Within r2SCAN + SOC, AgMn2InS4 [I-42m] is found to have a manganese orbital moment m_orb for S ∥ c of 0.004 μ_B and an orbital moment μ_L of Mn for spins parallel to the a axis of 0.005 μ_B.
CrTeSe [C2/m] was studied in r2SCAN + SOC, where its m_orb(Te) for M ∥ [0.05 0 1] equals 0.005 μ_B, its m_orb(Se) for M ∥ [0.05 0 1] equals 0.009 μ_B, its Te orbital magnetic moment (spin quantization axis along b) equals 0.020 μ_B and its Se orbital magnetic moment (spin quantization axis along b) equals 0.002 μ_B.
Within r2SCAN + SOC, MnSc2S4 [C2/m] is found to have a Mn orbital magnetic moment (spin quantization axis along b) of 0.005 μ_B and a m_orb(Mn) for M ∥ [−0.03 0 1] of 0.005 μ_B.
Within r2SCAN + SOC, Sc2MnPtC [P4/mmm] is found to have a Mn orbital magnetic moment (spin quantization axis along b) of -0.008 μ_B and an orbital moment μ_L of Mn for spins parallel to the a axis of -0.006 μ_B.
Ba3Cr2H12 [P-3m1] was studied in r2SCAN + SOC, where its chromium orbital moment m_orb for S ∥ c equals -0.018 μ_B and its orbital moment μ_L of Cr for spins parallel to the a axis equals -0.018 μ_B.
Within r2SCAN + SOC, Ti2CoAs [P2_1/m] is found to have a m_orb(Co) for M ∥ [0.88 −0.55 1] of 0.023 μ_B and a m_orb(Co) for M ∥ [0.17 1 0.13] of 0.022 μ_B.
Ti2Mn3Ga [P63/mmc] was studied in r2SCAN + SOC, where its manganese orbital moment m_orb for S ∥ c equals 0.008 μ_B and its orbital moment μ_L of Mn for spins parallel to the a axis equals 0.007 μ_B.
Within r2SCAN + SOC, PdPt3Ag2 [P-3m1] is found to have a palladium orbital moment m_orb for S ∥ c of 0.039 μ_B and an orbital moment μ_L of Pd for spins parallel to the a axis of 0.013 μ_B.
Cr2Pd9In [P4/mmm] was studied in r2SCAN + SOC, where its chromium orbital moment m_orb for S ∥ c equals 0.017 μ_B and its orbital moment μ_L of Cr for spins parallel to the a axis equals 0.016 μ_B.
Sc2CoCu [P4/mmm] was studied in r2SCAN + SOC, where its scandium orbital moment m_orb for S ∥ c equals -0.005 μ_B and its orbital moment μ_L of Sc for spins parallel to the a axis equals -0.005 μ_B.
Y2Ni9Ga [Cmmm] was studied in r2SCAN + SOC, where its Y orbital magnetic moment (spin quantization axis along b) equals -0.003 μ_B and its yttrium orbital moment m_orb for S ∥ c equals -0.002 μ_B.
RhPd2Pt2 [C2/m] was studied in r2SCAN + SOC, where its Rh orbital moment for magnetization along [2 0 −3] equals 0.064 μ_B, its Pd orbital moment for magnetization along [2 0 −3] equals 0.010 μ_B, its Pt orbital moment for magnetization along [2 0 −3] equals 0.132 μ_B, its m_orb(Rh) for M ∥ [0.71 0 1] equals 0.071 μ_B, its m_orb(Pd) for M ∥ [0.71 0 1] equals 0.020 μ_B and its m_orb(Pt) for M ∥ [0.71 0 1] equals 0.112 μ_B.